DFT results

r²SCAN gives ZrIr2Zn (P4/mmm) a resistivity times mean free path along worst axis of 154 ×10⁻¹⁶ Ω m².

r²SCAN gives NbTaC (#62) a quadrupole coupling size (Nb) of 26.7 MHz, a highest NQR line (Nb) of 4.46 MHz, a field gradient Vzz (C) of -0.41 ×10²¹ V/m² and a field gradient's asymmetry (C) of 0.82.